First-principles data

Formula	Space group	Case	Method	Remark	Result
orthorhombic (Pca2_1) Hf$_{0.5}$Zr$_{0.5}$O$_{2}$(001) ferroelectric capacitor with Mo(110) electrodes at zero bias	-	8 cation planes thick, ordered alloy, bcc Mo strained to fit the film, abrupt single-domain model, polarization counted from cubic fluorite, with Zn in place of all the outermost cations and 1 O removed for each outermost cation at its top interface	r2SCAN+rVV10	not checked against measurements; such voltages were far off in lab checks, mostly with the wrong sign	built-in voltage (Φ$_{Bn}$,top − Φ$_{Bn}$,bottom)/q at D = 0 0.59 V
ZrC (zirconium carbide)	Fm$\bar{3}$m	Ta dopant on a Zr site (TaZr), Δμ$_{i}$ ≤ 0 and vacancy E$_{f}$ ≥ 0 as the only bounds on the rich limits, no limits from other compounds	DFT-r2SCAN	not checked against measurements	defect formation energy of dissolved Ta, Zr-rich chemical potentials, bulk Ta reference -0.75 eV; defect formation energy of dissolved Ta, C-rich chemical potentials, bulk Ta reference -1.89 eV
gas-phase ligand-exchange reaction GeH$_{3}$CH$_{2}$CH$_{3}$ + Zn(C$_{2}$H$_{5}$)$_{2}$ → GeH$_{2}$(CH$_{2}$CH$_{3}$)$_{2}$ + ZnH(C$_{2}$H$_{5}$)	-	-	transition-state theory with Eckart tunneling on r2SCAN-D4//ωB97X-D3(BJ)	not checked against measurements	base-10 logarithm of the limiting high-pressure rate constant k$_{∞}$ in cm³ molecule⁻¹ s⁻¹ at 100 °C -33.4; base-10 logarithm of the limiting high-pressure rate constant k$_{∞}$ in cm³ molecule⁻¹ s⁻¹ at 200 °C -29.7; base-10 logarithm of the limiting high-pressure rate constant k$_{∞}$ in cm³ molecule⁻¹ s⁻¹ at 300 °C -27.3; base-10 logarithm of the limiting high-pressure rate constant k$_{∞}$ in cm³ molecule⁻¹ s⁻¹ at 400 °C -25.5
Y_W in a-W$_{50}$Si$_{20}$N$_{30}$	-	unweighted average over sites	DFT-r2SCAN	not checked against measurements; a learned potential made the glass; some hops end in hardly any well; some hops differ from the host atom's; only 2 sites gave a value; sites were chosen for an easy hop of the host's atom	ΔQ relative to W self-diffusion (ΔE$_{m}$ − E$_{b}$, vacancy mechanism, E$_{b}$ > 0 for attraction) -0.63 eV
vacuum-separated Hf$_{0.5}$Zr$_{0.5}$O$_{2}$ (101) slab containing 6 cation planes and constructed from the tetragonal structure (space group P42/nmc)	-	hkl referred to a 3.6×3.6×5.2 Å cell, Hf/Zr alternating planes, clean surfaces, 1 Zn substituting Hf and 1 O vacancy per 45 Å², dopants in cation layer 2	PBEsol on r2SCAN+rVV10 geometries	the same calculation in r2SCAN+rVV10 missed its lab check; the doped film is only metastable; the doped film is only metastable with the dopants in the middle; includes a rearrangement of a face with the dopants in the middle	E$_{seg}$ (vs. film center, < 0 favorable) -0.952 eV per Zn
adsorbate-free monoclinic ZrO$_{2}$($\bar{1}$11)	-	gain peak (mostly the antisymmetric deformation of CH3 bonded to Si) in the infrared difference spectrum (after less before, reacting groups only, field normal to the surface, 20 cm-1 line width) of the step SiMe3(NMe2) → SiMe3* + NMe2*, cell area 1.3 nm²	r2SCAN+rVV10	not checked against measurements; the product may have lower forms	increase in I$_{IR}$ per cell, reported as one line of the same peak amplitude 5.3 km/mol
Ga-Zn-O in the amorphous phase (Ga:Zn at. ratio 5:1)	-	Ga atom (bonded to 4 O at 1.81 to 1.86 Å), quenched sample no. 3, free of defects	HSE06 on r2SCAN geometries	such values missed their lab check; a learned potential made the glass	nuclear quadrupole coupling constant C_Q of ⁷¹Ga 13.1 MHz
amorphous oxide with a metal composition of In:Ga:Zn = 5:1:6	-	O atom (bonded to 2 In, 1 Ga and 1 Zn; 3.09 Å from the defect) at an O vacancy (charge +2; the missing O was bonded to 3 In and 1 Ga; nearest metals In at 2.4 Å, In at 2.5 Å, Ga at 2.6 Å, In at 2.8 Å and Zn at 3.4 Å)	DFT-r2SCAN	such values missed their lab check; a learned potential made the glass; the sign means little, as η is near 1	oxygen-17 quadrupolar coupling C_Q 3.37 MHz; electric-field-gradient (EFG) asymmetry η 0.95